DFT results

Calculations on K2SrCdF6 (P21/c) with r²SCAN with spin–orbit coupling yield a valence spin splitting of 0.00 meV, a valence spin splitting coefficient α of 0.00 eV Å, a conduction spin splitting of 0.00 meV and a conduction spin splitting coefficient α of 0.00 eV Å. Calculations on monoclinic Mg2Na3SbSe6 (No. 12) with r²SCAN with spin–orbit coupling yield a valence spin splitting of 0.00 meV, a valence spin splitting coefficient α of 0.00 eV Å, a conduction spin splitting of 0.00 meV and a conduction spin splitting coefficient α of 0.00 eV Å. With r²SCAN with spin–orbit coupling, we obtain for AgPbInF6 (P42nm) a valence spin splitting of 11 meV, a conduction spin splitting of 9 meV and a conduction spin splitting coefficient α of 0.19 eV Å. With r²SCAN with spin–orbit coupling, we obtain for cubic WCaSrBaO6 (No. 216) a valence spin splitting of 0.00 meV and a conduction spin splitting of 0.00 meV. With r²SCAN with spin–orbit coupling, we obtain for orthorhombic Al2Na3As3 (No. 63) a valence spin splitting of 0.00 meV, a valence spin splitting coefficient α of 0.00 eV Å, a conduction spin splitting of 0.00 meV and a conduction spin splitting coefficient α of 0.00 eV Å. Calculations on rhombohedral Ca8SrAs6 (No. 148) with r²SCAN with spin–orbit coupling yield a valence spin splitting of 0.00 meV, a valence spin splitting coefficient α of 0.00 eV Å, a conduction spin splitting of 0.00 meV and a conduction spin splitting coefficient α of 0.00 eV Å. With r²SCAN with spin–orbit coupling, we obtain for monoclinic C4H8Cl3GaO (No. 11) a valence spin splitting of 0.00 meV, a valence spin splitting coefficient α of 0.00 eV Å, a conduction spin splitting of 0.00 meV and a conduction spin splitting coefficient α of 0.00 eV Å. With r²SCAN with spin–orbit coupling, we obtain for trigonal Tl3ScP2O8 (No. 164) a valence spin splitting of 0.00 meV, a valence spin splitting coefficient α of 0.00 eV Å, a conduction spin splitting of 0.00 meV and a conduction spin splitting coefficient α of 0.00 eV Å. With r²SCAN with spin–orbit coupling, we obtain for tetragonal HgK2GeSe4 (No. 121) a valence spin splitting of 0.00 meV, a valence spin splitting coefficient α of 0.07 eV Å and a conduction spin splitting of 0.00 meV. With r²SCAN with spin–orbit coupling, we obtain for orthorhombic NbUKO6 (No. 62) a valence spin splitting of 0.00 meV, a valence spin splitting coefficient α of 0.00 eV Å, a conduction spin splitting of 0.00 meV and a conduction spin splitting coefficient α of 0.00 eV Å. Calculations on monoclinic Ca3As2F (No. 15) with r²SCAN with spin–orbit coupling yield a valence spin splitting of 0.00 meV, a valence spin splitting coefficient α of 0.00 eV Å, a conduction spin splitting of 0.00 meV and a conduction spin splitting coefficient α of 0.00 eV Å. With r²SCAN with spin–orbit coupling, we obtain for monoclinic Au2NaF7 (No. 15) a valence spin splitting of 0.00 meV, a valence spin splitting coefficient α of 0.00 eV Å, a conduction spin splitting of 0.00 meV and a conduction spin splitting coefficient α of 0.00 eV Å. Calculations on rhombohedral Ga3LiCs2F12 (No. 166) with r²SCAN with spin–orbit coupling yield a valence spin splitting of 0.00 meV, a valence spin splitting coefficient α of 0.00 eV Å, a conduction spin splitting of 0.00 meV and a conduction spin splitting coefficient α of 0.00 eV Å. With r²SCAN with spin–orbit coupling, we obtain for trigonal WVAgO6 (No. 163) a valence spin splitting of 0.00 meV, a valence spin splitting coefficient α of 0.00 eV Å, a conduction spin splitting of 0.00 meV and a conduction spin splitting coefficient α of 0.00 eV Å. With r²SCAN with spin–orbit coupling, we obtain for orthorhombic WO3 (No. 57) a valence spin splitting of 0.00 meV, a valence spin splitting coefficient α of 0.00 eV Å, a conduction spin splitting of 0.00 meV and a conduction spin splitting coefficient α of 0.00 eV Å. Calculations on trigonal Cd2SrBaO2S2 (No. 156) with r²SCAN with spin–orbit coupling yield a valence spin splitting of 0.00 meV and a conduction spin splitting of 0.00 meV. With r²SCAN with spin–orbit coupling, we obtain for triclinic C8H10F2N6O3 (No. 2) a valence spin splitting of 0.00 meV, a valence spin splitting coefficient α of 0.00 eV Å, a conduction spin splitting of 0.00 meV and a conduction spin splitting coefficient α of 0.00 eV Å. With r²SCAN with spin–orbit coupling, we obtain for monoclinic Mg2B2O5 (No. 14) a valence spin splitting of 0.00 meV, a valence spin splitting coefficient α of 0.00 eV Å, a conduction spin splitting of 0.00 meV and a conduction spin splitting coefficient α of 0.00 eV Å. Calculations on Tl2HgSiTe4 (I-42m) with r²SCAN with spin–orbit coupling yield a valence spin splitting of 2 meV, a valence spin splitting coefficient α of 0.15 eV Å and a conduction spin splitting of 9 meV. Calculations on monoclinic LuRb2Si4O10F (No. 11) with r²SCAN with spin–orbit coupling yield a valence spin splitting of 0.00 meV, a valence spin splitting coefficient α of 0.00 eV Å, a conduction spin splitting of 0.00 meV and a conduction spin splitting coefficient α of 0.00 eV Å. Calculations on orthorhombic PbSbO2Br (No. 63) with r²SCAN with spin–orbit coupling yield a valence spin splitting of 0.00 meV, a valence spin splitting coefficient α of 0.00 eV Å, a conduction spin splitting of 0.00 meV and a conduction spin splitting coefficient α of 0.00 eV Å. Calculations on monoclinic PaLi3Br2Cl6 (No. 12) with r²SCAN with spin–orbit coupling yield a valence spin splitting of 0.00 meV, a valence spin splitting coefficient α of 0.00 eV Å, a conduction spin splitting of 0.00 meV and a conduction spin splitting coefficient α of 0.00 eV Å. With r²SCAN with spin–orbit coupling, we obtain for tetragonal NpCa4N5 (No. 87) a valence spin splitting of 0.00 meV, a valence spin splitting coefficient α of 0.00 eV Å, a conduction spin splitting of 0.00 meV and a conduction spin splitting coefficient α of 0.00 eV Å. Calculations on monoclinic C14H8ClCuN4 (No. 13) with r²SCAN with spin–orbit coupling yield a valence spin splitting of 0.00 meV, a valence spin splitting coefficient α of 0.00 eV Å, a conduction spin splitting of 0.00 meV and a conduction spin splitting coefficient α of 0.00 eV Å.